| Crystal | Space group | System | Method | Remark | Result |
|---|---|---|---|---|---|
| ZrF4(100) in the β phase | - | ligand transfer F* + AlCl(CH3)2 → CH3* + AlFCl(CH3), which hands CH3 to a top Zr atom (originally bonded to 6 F; already with 1 CH3 in place of as many F), in-plane supercell area: 1.54 nm2 | r2SCAN+rVV10 | this method missed its lab check on barriers; a barrierless path may exist; a higher saddle may lie on the way; a lower path may exist; the barrier may be largely the molecule's release from another site | ΔE‡ relative to the adsorbed state 1.07 eV; transition state energy with respect to the separated reactants -0.70 eV; reverse activation barrier relative to the adsorbed products 0.19 eV |
| Ir (fcc) sigma-3 (112)[1-10] symmetric tilt grain boundary containing Nb | - | solute on the Ir site 1.4 Å away from the interface plane, boundary area of 0.72 nm² per solute atom | r2SCAN meta-GGA | this method missed its lab check | energy change on moving the solute from a substitutional site in bulk Ir to the segregation site 0.22 eV |
| O vacancy near the Al2O3/As-terminated GaAs(001) interface | - | 1.8 Å into the amorphous Al2O3 from interface 1, the upper As-terminated (001) face of GaAs against Al2O3, at a site bonded to 3 Al, Fermi level at the VBM of GaAs, against O2 molecules | HSE06 hybrid DFT | one site in one model; not checked against measurements | formation energy (q = 0) 5.99 eV; formation energy (q = -1) 7.50 eV; formation energy (q = -2) 8.92 eV |
| 4H-silicon carbide | - | Ga-on-Si substitution paired with a Ga-on-Si substitution, 4H polytype, charge -1, spin 1/2, on the hexagonal site of Si and the hexagonal site of Si, about Cs symmetry, nucleus: Ga with 4 C at 1.98 to 2.03 Å, part of the defect, 2.01 Å from the atom with the most spin, mean of 2 alike | HSE06 hybrid DFT | - | ⁶⁹Ga quadrupolar coupling constant CQ 27.5 MHz; EFG asymmetry (Vxx − Vyy)/Vzz 0.29; atomic spin population (Voronoi partitioning) 0.029 electrons; s-orbital spin population in the atom's PAW sphere -0.005 electrons; net p-electron spin within the atom's projector augmented-wave sphere 0.030 electrons; d-orbital spin population in the atom's PAW sphere 0.016 electrons |
| tetragonal P42/nmc Hf0.5Zr0.5O2 with Li substituting 6.25% of the cation sites and charge-compensating vacancies on 4.69% of the O sites | - | relaxed lattice parameters and positions (zero stress), one Hf15Zr15Li2O61 SQS, no configurational averaging | r2SCAN+rVV10 | the tetragonal cell is distorted, and is tetragonal only on average; nearer to cubic than to tetragonal | O effective coordination number 3.5; average bond length lav of O 2.137 Å |
| alpha-alumina | #167 | O monovacancy paired with a C-on-O substitution, net spin moment: 0 μB for charge 0, 1 μB for charge -1 | HSE06 hybrid DFT | a lower electronic state was found; from an extrapolated curve; such barriers missed their lab check, and real ones can be far lower | classical barrier to hole trapping by the defect in charge state -1, from configuration-coordinate curves 2.32 eV |
| bare CoSi2(111), ending in a Si-Co-Si trilayer | - | ordered monolayer of the phosphonic acid C6H7O3P (R-PO(OH)2 → RPO3H* + ½ H2, R = phenyl), 3.28 × 10¹⁴ molecules/cm², 2 per cell | r2SCAN+rVV10 on rev-vdW-DF2 geometries | not checked against measurements | work function Φ of the uncoated substrate 5.34 eV |
| aluminum nitride | - | Li-on-Al substitution paired with a Be-on-Al substitution, charge -1, spin 1, about C1 symmetry, nucleus: Be with 4 N at 1.78 to 1.84 Å, part of the defect, 1.78 Å from the atom with the most spin | HSE06 hybrid DFT | - | ⁹Be hyperfine tensor principal value of least absolute size 1.04 MHz; principal ⁹Be hyperfine coupling of middle magnitude 2.42 MHz; principal ⁹Be hyperfine coupling largest in magnitude 2.85 MHz |